First-principles data

HSE06 run on Sn2InMg7 in I4/mmm, tetragonal finished: mean density of states in a window of roughly ±0.4 eV centred on EF = 0.198 states/eV per atom
r2SCAN run on chalcopyrite CdGeP2 in I-42d, Pb substituting for Ge, 1 in 8 finished: length of lattice vector a = 5.794 Å, unit cell dimension c = 10.97 Å, average nearest-neighbor distance at the 4-coordinate dopant site = 2.580 Å, volume change per atom = 2.386 %
r2SCAN run on IrCo3Ta4Ge4 in Pm, monoclinic finished: density = 13.44 g/cm^3, ⟨dNN⟩ = 2.452 Å, length of lattice vector a = 6.330 Å, b-axis length = 3.758 Å, unit cell dimension c = 7.183 Å, conventional unit cell angle β = 90.35 degrees
r2SCAN run on SnPb7S8 in I4/mmm, tetragonal, Sb-for-Pb substitution (site 1 of 2), 1 of 14 replaced finished: length of lattice vector a = 8.453 Å, unit cell dimension c = 11.98 Å, average nearest-neighbor distance at the 6-coordinate dopant site = 2.932 Å, volume change per atom = 1.228 %
r2SCAN run on InRuNb6 in Pm-3, cubic, Ir-for-Ru substitution, 1 of 4 replaced finished: substitutional energy = -0.89 eV
vdW-DF3-opt1 run on MoTa4Si3C8 in P3m1, trigonal, neutral Si-site vacancy (site 2 of 3), 48-atom supercell finished: mean density of states in a window of roughly ±0.4 eV centred on EF = 0.388 states/eV per atom
r2SCAN run on AgRhP2O8 in P-1, triclinic finished: largest single-site spin moment (m_max) = 0.456 Bohr magnetons
AM05 run on CuAg2AsO4 in P1, triclinic, Hg-for-Ag substitution (8-fold site), 1 of 10 replaced (remark: doubtful: it includes the strain energy of another functional's geometry) finished: substitutional energy = -0.39 eV
M06-SX run on Li3PSe4 in I-42m finished: median optical transition energy E_med = 7.808 eV
LDA run on ZnAg4Cu2O8 in I4/mmm, tetragonal finished: computed band gap Eg = 0.00 eV
PBEsol+D3(BJ) run on Ag3NaK2C6N6 in P-31m, trigonal, neutral N-site vacancy, pure-element reservoirs, 36-atom supercell (remark: doubtful: it includes the strain energy of another functional's geometry) finished: defect formation energy = 5.96 eV
WC run on MnRb2I6 in Fm-3m, cubic (remark: doubtful: it includes the strain energy of another functional's geometry) finished: ΔHf = -1.01 eV per atom
r2SCAN run on AlZn3Sc4 in R-3m, rhombohedral finished: length of lattice vector a = 4.728 Å, unit cell dimension c = 23.18 Å, density = 4.473 g/cm^3, ⟨dNN⟩ = 2.867 Å, minimum interatomic distance = 2.845 Å
TASK run on BaSrTl2I6 in R3 finished: computed band gap Eg = 5.28 eV
HSE06 run on K6O2Se in P-31m finished: length of lattice vector a = 6.973 Å, unit cell dimension c = 6.906 Å, density = 1.974 g/cm^3, ⟨dNN⟩ = 2.685 Å, minimum interatomic distance = 2.604 Å
LDA run on Mo4C3 in R3m, (11-20) surface, 6.0 Å film finished: workfunction = 4.70 eV
r2SCAN+rVV10 run on NiPd2Te6 in P-31m, trigonal, (10-10) face, thickness t = 17.9 Å finished: workfunction = 4.78 eV
PBEsol run on MgCdZn4Te6 in P1 finished: computed widest band gap in the vicinity of the Fermi level = 1.194 eV, computed ε(lowest unoccupied) − ε(highest occupied) = 1.194 eV
OFR2 run on Mo2ZrO8 in C2/m, monoclinic (remark: doubtful: it relaxed to a cell whose proportions differ from the given one's by over 8%) finished: median optical transition energy E_med = 6.201 eV
optB88-vdW run on Zr2HfSe3Te3, As-for-Te substitution (site 3 of 3) in a sheet, 1 of 9 replaced finished: workfunction = 5.46 eV
PBEsol run on Na2LiRhH6 in Fm-3m, Pb substituting for Li, 1 in 4 (remark: doubtful) finished: total spin moment ms of the cell = 0.418 Bohr magnetons, largest single-site spin moment (m_max) = 0.078 Bohr magnetons
HSEsol run on Cs3H2F in I4/mmm, tetragonal, (100) face, thickness t = 8.7 Å finished: VBM depth below vacuum = 3.44 eV
PET-OMat-S (machine-learned potential) run on AgSbSe3 in C2/m finished: average volume per atom = 28.2 Å3/atom
LDA run on AlNi4PdP in P4/mmm, tetragonal, Pt-for-Pd substitution, 1 of 4 replaced finished: mean density of states in a window of roughly ±0.4 eV centred on EF = 0.306 states/eV per atom
r2SCAN run on Ir3V in Pm-3m, cubic, (311) face, thickness t = 3.4 Å finished: ⟨dNN⟩ = 2.476 Å, slab thickness d between the centres of the outermost atoms = 2.127 Å, minimum interatomic distance = 2.408 Å
rVV10 run on SbTeBr in C2/m, monoclinic, neutral Te antisite on the Br site, pure-element reservoirs, 36-atom supercell finished: defect formation energy = 1.55 eV
evGW0@r2SCAN run on In3P2As in C2, monoclinic finished: computed minimum direct band gap = 1.024 eV
r2SCAN+rVV10 run on MgSiO3 in Imm2, orthorhombic, neutral O-site vacancy (site 4 of 4), pure-element reservoirs, 30-atom supercell (remark: doubtful: it includes the strain energy of another functional's geometry) finished: defect formation energy = 6.85 eV
r2SCAN run on AlAg2NaF6 in R-3, rhombohedral, Pb-for-Na substitution, 1 of 4 replaced finished: substitutional energy = 3.56 eV
PBEsol run on NiSnSb2 in P3m1, (11-20) surface, 8.2 Å film finished: mean density of states in a window of roughly ±0.2 eV centred on EF = 0.456 states/eV per atom
HSE06 run on InNH5OF4 in P-1, neutral F vacancy (site 4 of 4), 24-atom cell finished: largest host-atom relaxation distance = 0.800 Å
r2SCAN run on X1-La2SiO5 finished: ΔHf = -3.61 eV per atom